Calculated properties

## β-lead(IV) oxide (P42/mnm)
r²SCAN results
V_zz(Pb): 12.4 ×10²¹ V/m²
electric field gradient asymmetry η at the lead nucleus: 0.72
V_zz(O): -12.8 ×10²¹ V/m²
electric field gradient asymmetry η at the oxygen nucleus: 0.17
O quadrupolar coupling magnitude: 7.91 MHz
maximum oxygen nuclear quadrupole resonance (NQR) frequency: 2.36 MHz

## Bi2BaO4 (C2/m)
GW (G0W0@r2SCAN) results
computed band gap: 4.19 eV

## HfCrBiO6 (P42nm)
r2SCAN+U results
largest spin magnetic moment in an atom-centered sphere: 2.41 μB
min E(other magnetic orders) − min E(altermagnetic orders): -0.6 meV per magnetic atom

## Ti2RhPd5 (Pbam)
r²SCAN results
minimum titanium–rhodium bond distance d_min: 2.67 Å
minimum titanium–palladium bond distance d_min: 2.69 Å
shortest Pd–Pd bond length: 2.73 Å

## Zr3Ti2Al3 (P63/mcm)
r²SCAN results
Ti quadrupolar coupling magnitude: 8.76 MHz
maximum titanium nuclear quadrupole resonance (NQR) frequency: 1.88 MHz
V_zz(Al): 1.82 ×10²¹ V/m²
electric field gradient asymmetry η at the aluminum nucleus: 0.17
Al quadrupolar coupling magnitude: 6.46 MHz
maximum aluminum nuclear quadrupole resonance (NQR) frequency: 1.93 MHz

## InGeIrO6 (P-31c)
r²SCAN results
Pugh's ductility index (B/G): 2.26
speed of longitudinal sound waves: 6.13 km/s
transverse elastic wave velocity v_t: 3.23 km/s
Debye sound velocity v_D: 3.62 km/s
Debye temperature T_D: 482 K
minimum lattice thermal conductivity κ_min: 1.4 W/(m·K)

## Fe2MnGa (P4/mmm)
r²SCAN results
unscreened free-electron (Drude) plasma energy: 3.58 eV
minimum unscreened ħω_p over polarizations: 3.22 eV
energy of the lowest-lying plasmon: 18.09 eV
localized surface plasmon resonance quality factor −ε_1/ε_2 at 633 nm: 0.23
fraction of incident sunlight absorbed by an opaque specimen: 38 %
T_lum (film thickness 10 nm): 22 %

## SrBa2Na4As4 (Immm)
r2SCAN+rVV10 results
Ba 5p orbital occupancy per atom: 6.0
mean energy of the filled barium 5p states measured from the valence band edge: -13.66 eV
As 4s orbital occupancy per atom: 1.8
mean energy of the filled arsenic 4s states measured from the valence band edge: -9.51 eV
As 4p orbital occupancy per atom: 4.7
mean energy of the filled arsenic 4p states measured from the valence band edge: -1.50 eV

## ZnCu2Ca2 (Immm)
r²SCAN results
average volume per atom: 20.7 Å3/atom

## C14H11NO4S (P-1)
r2SCAN+rVV10 results
CBM effective mass: 8.30 m0

## MnAgCsCl4 (P21/m)
r2SCAN+U+rVV10 results
net magnetic moment μ: 0.00 μ_B/atom

## SrB2Se6 (Cmce)
r2SCAN+rVV10 results
minimum boron–selenium bond distance d_min: 2.02 Å
minimum strontium–selenium bond distance d_min: 3.19 Å

## rock-salt CaTe (Fm-3m)
r2SCAN+rVV10 shifted to the HSE06 gap results
long-wavelength limit of the optical refractive index n_∞: 2.41
electronic part of the relative permittivity (ε_el): 5.83
refractive index at 589 nm: 2.58
direct absorption edge (α = 1 μm⁻¹): 3.51 eV
computed excess of the optical onset over the energy gap: 1.22 eV
direct absorption edge (α = 10 μm⁻¹): 3.57 eV

## Co5Ti4Mg (P4/mmm)
r²SCAN results
average volume per atom: 13.4 Å3/atom

## CrRb5Cl8 (Cmmm)
r2SCAN+U+rVV10 results
site-resolved magnetic moment (Cr): 2.76 μB

## Nb2MnSe6 (C2/m)
r2SCAN+rVV10 results
minimum manganese–selenium bond distance d_min: 2.41 Å
minimum niobium–selenium bond distance d_min: 2.62 Å